DFT results

With rev-vdW-DF2 on r²SCAN+rVV10 geometries, we obtain for single K atom on freestanding monolayer 1H-WSe2 with one W and three adjacent Se atoms removed from the upper face (remark: the same calculation in r2SCAN+rVV10 missed its lab check) a binding energy (at its deepest site, against the free atom, positive if bound) of 2.37 eV, an energy relative to the free atom (at the transition state for passing through) of 0.02 eV, an energy relative to an adatom on the pristine sheet (at its deepest site) of -1.47 eV and an energy relative to an adatom on the pristine sheet (at the transition state for passing through) of 0.92 eV.

With r²SCAN+rVV10, we obtain for the etch step *Zr + *OH + HF(g) → *Zr-F + H2O(g) (HF turning OH into H2O) on hydroxylated monoclinic ZrO2(-111), with 2.3 terminal OH, 2.3 bridging OH and 2.3 H2O per nm² (1.33 nm² supercell) (remark: not checked against measurements; a better way to the gas may need less) a desorption energy of the gaseous product of 1.20 eV.

Calculations on the gas-phase ion-pair formation e⁻ + ZrCp(OH) → ZrCp⁺ + OH⁻ + e⁻ with ωB97M-V//ωB97X-D3(BJ) (remark: not checked against measurements) yield a thermochemical threshold energy at 0 K of 9.32 eV.

With scalar-relativistic r²SCAN, we obtain for an isolated pair of neutral Li and V atoms (lowest electronic state found, spin-unrestricted) a net number of unpaired spins (0.7 Å apart) of 0.00, a net number of unpaired spins (0.8 Å apart) of 0.00, a net number of unpaired spins (0.9 Å apart) of 0.00, a net number of unpaired spins (1 Å apart) of 0.00, a net number of unpaired spins (1.1 Å apart) of 2 and a net number of unpaired spins (1.2 Å apart) of 4.

With PBE0-D3(BJ)/SMD//B3LYP-D4, we obtain for the aqueous cleavage of the Hf-O bond of Hf(OH)3-OAl(OH)2(H2O) (a cluster model of doped or mixed HfO2) by HF with H3O⁺ (microsolvated by 3 additional H2O, c(preassociated etchant) = 1 mol/L, entering ligand first adds to the metal center) (remark: this method missed its lab check; the change with temperature is unreliable; the metal has fewer neighbors than in many solids, so may react far more easily than its film; the metal may hold too few waters; ωB97M-V's barriers on metals are below measured ones; forms with a further bridge, which can be much lower, were left out) a log10 of the Eyring rate per bond in s⁻¹ (80 °C, 1 mol/L of preassociated etchant) of 6.1.

Calculations on gaseous C7H7O (SMILES COc1cc[c]cc1) with ωB97M-V//ωB97X-D3(BJ) (remark: not checked against measurements) yield an adiabatic electron affinity of 1.12 eV.

With HSE06, we obtain for wurtzite ZnO with Mg on 33.3% of the cation sites (stress-free, one quasi-random Zn32Mg16O48 cell) (remark: the same calculation in r2SCAN+rVV10 missed its lab check) an optical permittivity perpendicular to c of 3.33 and an optical permittivity along c of 3.39.

With r2SCAN, we obtain for polar orthorhombic (Pca21) ZrO2 with La on 3.12% of the cation sites, Gd on 3.12% of the cation sites and compensating vacancies on 1.56% of the O sites (stress-free, one quasi-random Zr30LaGdO63 cell) (remark: not checked against measurements) a Hill bulk modulus of 193 GPa and a Hill shear modulus of 97 GPa.

Calculations on Ta on Sc's site in Al3Sc (space group Pm-3m) (rich limits set by the pure elements or spontaneous vacancies, ignoring other compounds) with PBEsol on r²SCAN geometries (remark: not checked against measurements) yield a solution energy (Al-rich, Ta from bulk Ta) of -0.75 eV and a solution energy (Sc-rich, Ta from bulk Ta) of 1.14 eV.

Calculations on hexagonal SiC (space group #186) (4H structure, (0001)[2-1-10] shear strain applied, other strain components free to relax) with r2SCAN yield a stiffness of the softest long-wavelength acoustic wave (at 28% shear strain) of 39.2 GPa.

With HSE06 on r²SCAN geometries, we obtain for an H atom (of a hydroxyl; nearest O at 0.973 and 2.37 Å; its O has Ga at 2.08 Å (which has 5 O), Zn at 2.11 Å (4 O), In at 2.19 Å (5 O)) at an O vacancy holding two H (charge +2; as one H on metal and a hydroxyl; the missing O was bonded to 2 In and 1 Ga; nearest metals Ga at 1.8 Å, In at 2.1 Å, In at 3.0 Å, Ga at 3.7 Å and Ga at 3.7 Å) in amorphous InGaZnO4 (remark: such values missed their lab check, which had only other elements; a learned potential made the glass) a quadrupole coupling C_Q of ²H of 0.279 MHz and a field-gradient asymmetry η of 0.06.

Calculations on the surface reaction Ta(NH2)Br4(a) → Ta(NH2)Br3(a) + Br(a) on the N termination of ε-TaN(10-11) with harmonic transition-state theory on RPBE//rev-vdW-DF2 (remark: no saddle, as the path falls straight to the products; a reactant or product has no intact minimum) yield a log10 of the backward rate constant in s⁻¹ (300 °C, per site at unit coverages) of -2.7.